Relaxed structures from a DFT study of interstitial H at the Ga core of the perfect 60° dislocation in GaAs (F-43m)

They can include metastable forms and reference structures, such as a clean host or a free molecule. Learned potentials proposed many of the starting structures, and made any amorphous part.

The defect in the dipole's cell (As288Ga288H, charge -2, net moment 0.7 μB), relaxed in r2SCAN:
577
Lattice="18.9511 -19.7375 -0.8986 22.6495 19.7375 0.508 0 0 16.0337" pbc="T T T"
As 24.838 -0.431 -0.21
Ga 27.074 0.486 -0.238
As 23.016 -3.707 0.01
Ga 18.333 -2.88 -0.002
Ga 25.325 -2.871 0.018
Ga 23.181 -6.17 0.138
As 16.097 -3.756 0.085
As 20.65 -16.857 0.2
Ga 23.027 -16.024 0.2
As 23.191 -13.557 0.23
Ga 25.555 -12.763 0.249
As 25.608 -10.273 0.226
Ga 20.926 -9.452 0.218
As 20.873 -6.991 0.16
As 27.961 -6.915 0.203
Ga 16.264 -6.197 0.221
As 30.353 -3.427 0.182
Ga 16.126 -16.036 0.258
As 16.279 -13.582 0.32
Ga 18.58 -12.741 0.259
As 18.623 -10.285 0.262
Ga 27.955 -9.431 0.269
Ga 30.306 -5.975 0.271
Ga 14.062 -9.488 0.383
As 14.008 -7.064 0.387
Ga 11.644 -3.022 0.412
As 11.137 -0.648 0.382
As 11.779 -10.3 0.511
Ga 32.919 -2.762 0.462
Ga 9.472 -6.371 0.62
As 33.68 -0.377 0.591
As 40.453 -0.436 0.641
Ga 36.029 0.431 0.626
As 7.16 -7.05 0.726
As 9.47 -3.988 0.742
As 36.472 2.869 0.828
Ga 5.169 -2.854 0.875
Ga 1.212 0.445 1.036
Ga 32.101 3.939 1.036
Ga 34.431 7.028 0.963
As 5.709 -0.438 1.067
Ga 8.132 0.333 1.065
As 8.822 2.744 1.135
As 32.12 6.336 1.072
Ga 29.81 10.279 1.168
As 29.889 3.047 1.294
Ga 11.358 3.453 1.274
As 11.316 6.005 1.253
Ga 13.65 6.929 1.336
Ga 27.554 7.087 1.261
As 13.657 9.45 1.278
As 27.515 9.506 1.267
Ga 16.003 10.272 1.35
As 16.067 12.756 1.344
Ga 25.328 13.595 1.343
As 18.405 6.151 1.417
As 25.312 6.18 1.371
Ga 20.711 6.981 1.417
As 20.668 9.443 1.382
Ga 22.972 10.282 1.359
As 23.026 12.74 1.381
Ga 18.425 13.557 1.391
As 18.634 16.019 1.444
As 25.502 16.046 1.417
As 16.254 2.836 1.475
As 23.214 2.86 1.525
Ga 18.557 3.685 1.506
Ga 25.459 3.728 1.453
Ga 21.004 16.867 1.458
As 14.445 -0.542 1.55
Ga 16.675 0.388 1.675
Ga 23.614 0.416 1.744
As 21.356 -0.442 1.753
As 28.287 -0.366 1.813
As 19.515 -3.718 2.023
Ga 21.792 -2.882 1.985
As 26.601 -3.661 2.063
Ga 14.931 -2.928 2.071
Ga 28.946 -2.761 2.115
As 17.208 -16.882 2.248
Ga 19.539 -16.023 2.214
Ga 22.039 -12.734 2.236
As 22.091 -10.269 2.224
Ga 24.422 -9.453 2.221
As 17.417 -7.016 2.224
As 24.386 -6.979 2.158
Ga 19.695 -6.172 2.156
Ga 26.713 -6.134 2.184
Ga 30.367 0.768 2.174
As 19.71 -13.564 2.256
Ga 15.176 -12.736 2.34
As 29.119 -10.313 2.292
Ga 17.479 -9.462 2.271
As 31.476 -6.877 2.309
As 15.196 -10.3 2.371
Ga 12.868 -6.267 2.409
Ga 33.858 -6.123 2.444
As 12.75 -3.855 2.395
Ga 10.635 -9.524 2.538
As 34.036 -3.647 2.486
As 10.612 -7.125 2.596
Ga 36.467 -2.863 2.554
As 37.027 -0.44 2.648
Ga 32.725 0.645 2.572
Ga 39.386 0.417 2.658
Ga 6.072 -6.206 2.755
Ga 8.461 -3.093 2.789
As 6.159 -3.774 2.853
Ga 35.444 3.774 2.859
As 35.538 6.201 2.94
As 2.278 -0.411 3.039
As 33.166 3.04 2.981
As 9.048 -0.726 3.091
Ga 4.652 0.439 3.071
As 5.206 2.865 3.1
Ga 7.653 3.622 3.135
Ga 30.981 7.113 3.096
As 30.962 9.517 3.15
As 7.761 6.114 3.159
Ga 10.14 6.896 3.236
As 12.672 2.707 3.315
Ga 28.759 3.944 3.256
As 28.692 6.347 3.256
Ga 12.487 10.332 3.262
Ga 26.39 10.313 3.289
As 26.423 12.749 3.331
Ga 13.149 0.239 3.435
Ga 14.989 3.639 3.436
As 14.878 6.124 3.363
As 21.883 6.158 3.425
Ga 17.206 6.967 3.407
Ga 24.163 7.005 3.376
As 17.18 9.443 3.365
As 24.111 9.457 3.356
Ga 19.508 10.264 3.386
As 19.572 12.73 3.396
Ga 21.9 13.567 3.395
Ga 24.433 16.895 3.438
As 19.767 2.857 3.534
As 26.607 2.897 3.457
Ga 22.042 3.7 3.513
As 22.101 16.025 3.455
As 17.897 -0.445 3.726
Ga 20.158 0.41 3.721
As 24.795 -0.433 3.788
Ga 27.032 0.456 3.758
As 23.007 -3.711 4.018
Ga 18.334 -2.88 4.007
Ga 25.312 -2.867 4.021
H 30.32 0.602 3.965
Ga 23.176 -6.172 4.146
As 16.098 -3.754 4.093
As 20.648 -16.858 4.211
Ga 23.026 -16.024 4.21
As 23.191 -13.557 4.239
As 25.608 -10.272 4.235
Ga 20.924 -9.454 4.226
As 20.869 -6.994 4.168
As 27.96 -6.912 4.212
Ga 16.265 -6.195 4.229
As 30.342 -3.409 4.188
Ga 16.118 -16.041 4.265
As 16.274 -13.586 4.328
Ga 25.555 -12.762 4.258
Ga 18.576 -12.743 4.268
As 18.62 -10.288 4.27
Ga 27.955 -9.429 4.278
Ga 30.301 -5.96 4.282
Ga 14.066 -9.483 4.391
As 14.01 -7.061 4.395
Ga 11.645 -3.02 4.42
As 11.138 -0.646 4.39
As 11.783 -10.29 4.518
Ga 32.908 -2.715 4.475
Ga 9.473 -6.37 4.628
As 33.566 -0.314 4.639
As 7.16 -7.048 4.735
As 40.444 -0.436 4.662
Ga 35.943 0.424 4.653
As 9.471 -3.987 4.75
As 36.464 2.856 4.833
Ga 5.17 -2.854 4.884
Ga 32.116 3.958 5.023
Ga 34.438 7.04 4.964
As 5.711 -0.439 5.077
Ga 8.134 0.333 5.074
Ga 1.206 0.443 5.051
As 8.823 2.744 5.143
As 32.129 6.353 5.067
Ga 29.811 10.281 5.177
As 29.843 3.243 5.276
Ga 11.359 3.453 5.283
As 11.316 6.005 5.261
Ga 13.651 6.929 5.343
Ga 27.549 7.097 5.281
As 13.658 9.45 5.286
As 27.514 9.514 5.284
Ga 25.448 3.737 5.438
As 18.406 6.151 5.426
As 25.309 6.187 5.379
Ga 20.712 6.981 5.424
As 20.67 9.443 5.391
Ga 16.003 10.275 5.36
Ga 22.973 10.282 5.368
As 23.027 12.739 5.39
As 16.066 12.76 5.357
Ga 18.424 13.559 5.402
Ga 25.329 13.594 5.353
As 25.504 16.045 5.426
As 16.255 2.835 5.483
As 23.208 2.861 5.535
Ga 18.557 3.685 5.514
As 18.627 16.022 5.459
Ga 20.999 16.866 5.47
As 14.446 -0.542 5.559
Ga 30.24 0.888 5.614
Ga 16.675 0.388 5.684
As 21.355 -0.441 5.768
As 28.203 -0.337 5.836
Ga 23.612 0.418 5.758
As 19.515 -3.718 6.033
Ga 21.79 -2.882 5.994
As 26.597 -3.652 6.066
Ga 14.931 -2.928 6.08
Ga 28.932 -2.724 6.114
Ga 19.534 -16.024 6.222
Ga 22.037 -12.734 6.244
As 22.09 -10.269 6.232
Ga 24.421 -9.451 6.229
As 17.417 -7.017 6.233
As 24.385 -6.977 6.166
Ga 19.695 -6.172 6.165
Ga 26.712 -6.127 6.19
As 17.2 -16.884 6.256
As 19.708 -13.565 6.264
Ga 15.17 -12.74 6.346
As 29.119 -10.313 6.3
Ga 17.478 -9.464 6.28
As 31.475 -6.876 6.313
As 15.194 -10.302 6.379
Ga 12.869 -6.267 6.417
As 12.75 -3.854 6.404
Ga 10.637 -9.523 6.546
Ga 33.854 -6.111 6.454
As 34.017 -3.632 6.497
As 10.613 -7.124 6.605
Ga 36.449 -2.86 6.567
Ga 32.444 0.698 6.622
As 36.983 -0.432 6.665
Ga 39.357 0.417 6.672
Ga 6.074 -6.205 6.764
Ga 8.463 -3.093 6.798
As 6.16 -3.774 6.862
Ga 35.433 3.767 6.852
As 35.53 6.196 6.943
As 2.279 -0.413 7.048
As 33.15 3.039 6.976
As 9.051 -0.727 7.099
Ga 4.654 0.438 7.08
As 5.207 2.865 7.109
Ga 7.654 3.622 7.143
Ga 30.988 7.111 7.1
As 7.761 6.114 7.168
Ga 10.14 6.896 7.244
As 30.963 9.516 7.157
As 12.674 2.707 7.324
Ga 28.728 3.965 7.276
As 28.692 6.363 7.286
Ga 12.487 10.333 7.268
Ga 26.389 10.317 7.305
As 26.423 12.751 7.343
Ga 13.151 0.239 7.443
Ga 14.99 3.638 7.445
As 14.879 6.124 7.371
As 21.881 6.16 7.436
Ga 17.207 6.966 7.416
Ga 24.16 7.007 7.386
As 17.181 9.443 7.373
As 24.111 9.457 7.366
Ga 19.509 10.264 7.394
As 19.573 12.729 7.404
Ga 21.901 13.565 7.404
Ga 24.434 16.892 7.447
As 19.766 2.857 7.545
As 26.579 2.934 7.468
Ga 22.04 3.702 7.522
As 22.101 16.023 7.464
As 17.895 -0.446 7.736
Ga 20.155 0.41 7.733
As 24.805 -0.422 7.812
Ga 27.022 0.518 7.767
As 23.012 -3.706 8.027
Ga 18.333 -2.88 8.016
Ga 25.317 -2.86 8.027
As 16.098 -3.755 8.102
As 20.645 -16.858 8.218
Ga 23.024 -16.025 8.217
As 23.189 -13.558 8.247
As 25.606 -10.273 8.243
Ga 20.924 -9.453 8.234
As 20.871 -6.992 8.177
As 27.956 -6.915 8.217
Ga 16.265 -6.196 8.238
Ga 23.179 -6.168 8.154
As 30.328 -3.422 8.186
Ga 16.111 -16.041 8.271
As 16.27 -13.585 8.336
Ga 25.554 -12.763 8.266
Ga 18.574 -12.743 8.276
As 18.62 -10.287 8.279
Ga 27.953 -9.431 8.285
Ga 30.297 -5.971 8.285
Ga 14.065 -9.485 8.398
As 14.01 -7.062 8.403
Ga 11.646 -3.021 8.429
As 11.14 -0.647 8.399
As 11.782 -10.295 8.526
Ga 32.866 -2.719 8.489
Ga 9.474 -6.37 8.637
As 33.445 -0.288 8.633
As 7.162 -7.049 8.744
As 40.437 -0.437 8.665
Ga 35.872 0.443 8.656
As 9.471 -3.987 8.76
As 36.45 2.864 8.837
Ga 5.172 -2.855 8.892
Ga 32.135 3.955 9.011
Ga 34.438 7.034 8.971
As 5.716 -0.44 9.084
Ga 8.137 0.333 9.081
Ga 1.203 0.444 9.056
As 32.127 6.348 9.077
As 8.824 2.744 9.151
As 29.888 3.142 9.225
Ga 29.813 10.279 9.187
Ga 11.36 3.453 9.29
As 11.316 6.005 9.269
Ga 27.548 7.105 9.304
As 13.657 9.451 9.292
As 27.514 9.52 9.301
As 18.406 6.15 9.435
As 25.306 6.196 9.394
Ga 13.651 6.93 9.351
Ga 20.712 6.98 9.435
As 20.67 9.442 9.4
Ga 16.002 10.276 9.366
Ga 22.974 10.28 9.378
As 23.029 12.737 9.399
As 16.065 12.762 9.362
Ga 18.424 13.559 9.409
Ga 25.33 13.592 9.364
As 25.506 16.043 9.435
As 16.255 2.835 9.493
As 23.203 2.863 9.548
Ga 18.557 3.684 9.524
Ga 25.437 3.749 9.462
As 18.625 16.022 9.463
Ga 20.997 16.864 9.476
As 14.446 -0.543 9.569
Ga 16.675 0.387 9.694
As 21.354 -0.44 9.781
As 28.261 -0.35 9.805
Ga 23.608 0.421 9.771
As 19.517 -3.717 10.042
Ga 21.793 -2.881 10.003
As 26.602 -3.65 10.073
Ga 14.931 -2.929 10.089
Ga 28.95 -2.759 10.133
Ga 30.257 0.909 10.063
Ga 19.531 -16.024 10.229
As 22.091 -10.268 10.24
Ga 24.422 -9.45 10.237
As 17.418 -7.015 10.242
As 24.388 -6.975 10.174
Ga 19.696 -6.171 10.173
Ga 26.716 -6.128 10.198
As 17.194 -16.883 10.262
As 19.706 -13.564 10.272
Ga 22.037 -12.734 10.252
As 29.119 -10.313 10.308
Ga 17.479 -9.462 10.289
As 31.475 -6.878 10.319
Ga 15.174 -12.735 10.356
As 15.196 -10.299 10.388
Ga 12.868 -6.269 10.426
As 12.75 -3.856 10.413
Ga 33.854 -6.111 10.458
As 34.017 -3.629 10.494
Ga 10.636 -9.527 10.555
As 10.612 -7.127 10.613
Ga 36.449 -2.858 10.57
As 36.96 -0.425 10.65
Ga 39.345 0.42 10.668
Ga 32.57 0.717 10.732
Ga 6.074 -6.207 10.774
Ga 8.462 -3.094 10.807
As 6.16 -3.776 10.871
Ga 35.453 3.779 10.867
As 2.286 -0.413 11.048
As 33.164 3.076 10.992
As 35.534 6.205 10.955
As 9.049 -0.727 11.109
Ga 4.658 0.439 11.085
As 5.208 2.866 11.116
Ga 30.994 7.106 11.111
Ga 7.654 3.622 11.151
As 7.761 6.114 11.175
As 30.963 9.51 11.167
As 12.672 2.706 11.333
Ga 28.767 3.911 11.254
As 28.711 6.321 11.279
Ga 10.14 6.896 11.252
Ga 12.488 10.331 11.276
Ga 26.39 10.314 11.322
As 14.878 6.124 11.379
As 21.881 6.16 11.447
Ga 17.206 6.965 11.423
Ga 24.159 7.008 11.402
As 17.18 9.441 11.378
As 24.11 9.459 11.379
Ga 19.508 10.262 11.402
As 19.574 12.727 11.409
As 26.423 12.749 11.356
Ga 21.901 13.564 11.411
Ga 13.148 0.237 11.452
As 26.598 2.919 11.468
Ga 14.989 3.638 11.453
Ga 22.041 3.702 11.537
As 22.104 16.021 11.467
Ga 24.436 16.894 11.452
As 19.766 2.857 11.556
As 17.896 -0.446 11.747
Ga 20.157 0.41 11.745
As 24.825 -0.428 11.812
Ga 27.05 0.502 11.768
As 23.015 -3.706 12.035
Ga 18.334 -2.88 12.025
Ga 25.324 -2.867 12.04
As 16.098 -3.755 12.111
As 20.648 -16.857 12.222
Ga 23.026 -16.024 12.223
Ga 20.926 -9.452 12.243
As 20.873 -6.991 12.185
As 27.959 -6.916 12.226
Ga 16.265 -6.196 12.246
Ga 23.181 -6.168 12.163
As 30.341 -3.431 12.203
Ga 16.118 -16.038 12.283
As 16.273 -13.583 12.346
As 23.19 -13.557 12.254
Ga 25.554 -12.763 12.274
Ga 18.576 -12.742 12.285
As 18.621 -10.285 12.287
As 25.607 -10.273 12.251
Ga 27.953 -9.433 12.294
Ga 30.302 -5.98 12.296
Ga 14.064 -9.486 12.408
As 14.009 -7.063 12.413
Ga 11.644 -3.023 12.438
As 11.139 -0.649 12.408
As 11.781 -10.296 12.536
Ga 32.884 -2.738 12.5
Ga 9.473 -6.373 12.646
As 40.452 -0.437 12.65
As 33.522 -0.316 12.694
Ga 35.929 0.442 12.681
As 7.16 -7.054 12.753
As 9.47 -3.99 12.768
Ga 5.17 -2.854 12.9
As 36.458 2.869 12.854
Ga 32.135 3.952 13.042
Ga 34.438 7.033 12.985
As 5.713 -0.439 13.092
Ga 8.134 0.333 13.09
Ga 1.212 0.445 13.052
As 32.127 6.346 13.092
As 8.823 2.744 13.16
As 29.897 3.11 13.245
Ga 29.812 10.274 13.196
Ga 11.358 3.453 13.299
As 11.316 6.005 13.277
Ga 27.566 7.065 13.308
As 13.657 9.449 13.301
As 27.521 9.49 13.305
As 18.403 6.151 13.443
As 25.313 6.184 13.401
Ga 13.65 6.929 13.359
Ga 20.709 6.982 13.443
As 20.667 9.443 13.408
Ga 16.002 10.271 13.372
Ga 22.97 10.282 13.388
As 23.027 12.739 13.408
As 16.067 12.756 13.363
Ga 18.425 13.557 13.413
Ga 25.327 13.598 13.371
As 25.504 16.048 13.443
As 16.252 2.835 13.501
Ga 18.554 3.685 13.533
Ga 25.459 3.737 13.475
As 18.632 16.02 13.461
Ga 21.003 16.865 13.479
As 14.443 -0.543 13.576
As 23.218 2.859 13.555
Ga 16.671 0.387 13.702
As 21.368 -0.439 13.787
As 28.282 -0.356 13.82
Ga 23.63 0.418 13.78
As 19.518 -3.716 14.05
Ga 21.795 -2.881 14.012
As 26.608 -3.653 14.086
Ga 14.93 -2.929 14.097
Ga 28.959 -2.766 14.149
Ga 30.298 0.878 14.1
Ga 19.54 -16.021 14.237
As 22.093 -10.267 14.249
Ga 24.424 -9.45 14.246
As 24.39 -6.975 14.183
Ga 19.697 -6.171 14.182
Ga 26.719 -6.13 14.208
As 17.209 -16.88 14.27
As 19.711 -13.562 14.28
Ga 22.04 -12.732 14.26
As 29.119 -10.315 14.317
Ga 17.48 -9.461 14.297
As 17.418 -7.015 14.25
As 31.478 -6.884 14.329
Ga 15.176 -12.735 14.367
As 15.196 -10.299 14.397
Ga 12.867 -6.27 14.435
As 12.749 -3.857 14.421
Ga 33.86 -6.13 14.462
As 34.04 -3.655 14.494
Ga 10.635 -9.529 14.565
As 10.611 -7.129 14.622
Ga 36.471 -2.867 14.575
As 37.045 -0.443 14.641
Ga 39.399 0.42 14.665
Ga 6.072 -6.206 14.78
Ga 8.461 -3.093 14.815
Ga 32.619 0.71 14.762
As 6.159 -3.775 14.879
Ga 35.453 3.78 14.885
As 33.163 3.078 15.021
As 35.535 6.205 14.968
As 9.048 -0.727 15.117
As 2.278 -0.41 15.057
Ga 4.653 0.439 15.093
As 5.206 2.866 15.124
Ga 30.991 7.102 15.127
Ga 7.653 3.622 15.16
As 7.761 6.113 15.184
As 30.961 9.507 15.177
As 12.671 2.707 15.341
Ga 28.794 3.865 15.315
As 28.72 6.287 15.294
Ga 10.14 6.895 15.261
Ga 12.488 10.327 15.286
Ga 26.389 10.315 15.315
As 14.877 6.124 15.388
Ga 17.205 6.966 15.432
Ga 24.161 7.003 15.407
As 17.179 9.443 15.388
As 24.111 9.455 15.383
Ga 19.507 10.264 15.411
As 19.572 12.729 15.418
As 26.422 12.75 15.357
Ga 21.899 13.567 15.419
Ga 13.148 0.238 15.461
As 26.608 2.904 15.485
Ga 14.988 3.639 15.462
Ga 22.044 3.701 15.541
As 21.881 6.158 15.452
As 22.102 16.025 15.477
Ga 24.434 16.896 15.462
As 19.768 2.857 15.56
Ga 20.156 0.409 15.746
As 17.895 -0.446 15.75
